Task: estimate the DD-RSH-CAM with spin-orbit coupling result for Sr2AlO3F (space group P4/nmm).
Answer: calculated excess of the least direct gap over the band gap by DD-RSH-CAM 0.81 eV

Task: estimate the DD-RSH-CAM result for Ca2BeSi2O7 (space group P-42_1m).
Answer: calculated excess of the least direct gap over the band gap by DD-RSH-CAM 0.28 eV

Task: estimate the DD-RSH-CAM with spin-orbit coupling result for In3AlN4 (space group Cm).
Answer: calculated excess of the least direct gap over the band gap by DD-RSH-CAM 0.00 eV

Task: estimate the DD-RSH-CAM with spin-orbit coupling result for Ag2SiTe2Se (space group Cmc2_1).
Answer: calculated excess of the least direct gap over the band gap by DD-RSH-CAM 0.25 eV

Q: What does DD-RSH-CAM with spin-orbit coupling give for calcite-type gallium borate (space group R-3c)?
A: The calculated excess of the least direct gap over the band gap by DD-RSH-CAM is 0.00 eV.

Q: What does DD-RSH-CAM with spin-orbit coupling give for LaZnGeH (space group P3m1)?
A: The calculated excess of the least direct gap over the band gap by DD-RSH-CAM is 0.71 eV.

Q: What does DD-RSH-CAM with spin-orbit coupling give for Sr6BiAl(BO3)6 (space group R-3)?
A: The calculated excess of the least direct gap over the band gap by DD-RSH-CAM is 0.08 eV.

Task: estimate the DD-RSH-CAM result for Ca4Al2Si2O11 (space group Cc).
Answer: calculated excess of the least direct gap over the band gap by DD-RSH-CAM 0.01 eV

Task: estimate the DD-RSH-CAM with spin-orbit coupling result for Ag2ZnGeS4 (space group Pmn21).
Answer: calculated excess of the least direct gap over the band gap by DD-RSH-CAM 0.00 eV

Q: What does DD-RSH-CAM with spin-orbit coupling give for Ag2CdGeSeS3 (space group Cm)?
A: The calculated excess of the least direct gap over the band gap by DD-RSH-CAM is 0.00 eV.

Task: estimate the DD-RSH-CAM with spin-orbit coupling result for SrCa2WN4 (space group Pbca).
Answer: calculated excess of the least direct gap over the band gap by DD-RSH-CAM 0.01 eV

Task: estimate the DD-RSH-CAM with spin-orbit coupling result for GaSiTe (space group R-3m).
Answer: calculated excess of the least direct gap over the band gap by DD-RSH-CAM 0.39 eV

Task: estimate the DD-RSH-CAM with spin-orbit coupling result for In2SeS2 (space group I4_1md).
Answer: calculated excess of the least direct gap over the band gap by DD-RSH-CAM 0.00 eV

Q: What does DD-RSH-CAM with spin-orbit coupling give for KTaO3 (space group Pm-3m)?
A: The calculated excess of the least direct gap over the band gap by DD-RSH-CAM is 0.62 eV.

Task: estimate the DD-RSH-CAM with spin-orbit coupling result for Sr2Sc2O5 (space group Pbam).
Answer: calculated excess of the least direct gap over the band gap by DD-RSH-CAM 0.03 eV

Task: estimate the DD-RSH-CAM with spin-orbit coupling result for InGa2AlO6 (space group C2/c).
Answer: calculated excess of the least direct gap over the band gap by DD-RSH-CAM 0.04 eV

Task: estimate the DD-RSH-CAM result for Tm3Sc2Al3O12 garnet (remark: 4f levels left out).
Answer: calculated excess of the least direct gap over the band gap by DD-RSH-CAM 0.00 eV

Q: What does DD-RSH-CAM give for Mg2PN3 (space group Cmc21)?
A: The calculated excess of the least direct gap over the band gap by DD-RSH-CAM is 0.86 eV.

Q: What does DD-RSH-CAM with spin-orbit coupling give for K3SbS4 (space group Cmc21)?
A: The calculated excess of the least direct gap over the band gap by DD-RSH-CAM is 0.00 eV.

Task: estimate the DD-RSH-CAM with spin-orbit coupling result for Ca4Bi2O9 (space group P-3c1).
Answer: calculated excess of the least direct gap over the band gap by DD-RSH-CAM 0.00 eV

Task: estimate the DD-RSH-CAM with spin-orbit coupling result for AuAlTe2 (space group Ibam).
Answer: calculated excess of the least direct gap over the band gap by DD-RSH-CAM 0.00 eV

Task: estimate the DD-RSH-CAM with spin-orbit coupling result for zincblende cadmium selenide.
Answer: calculated excess of the least direct gap over the band gap by DD-RSH-CAM 0.00 eV

Q: What does DD-RSH-CAM with spin-orbit coupling give for MgAl2GeN4 (space group Pmn2_1)?
A: The calculated excess of the least direct gap over the band gap by DD-RSH-CAM is 0.00 eV.

Q: What does DD-RSH-CAM with spin-orbit coupling give for stannite Cu2ZnSiTe4?
A: The calculated excess of the least direct gap over the band gap by DD-RSH-CAM is 0.10 eV.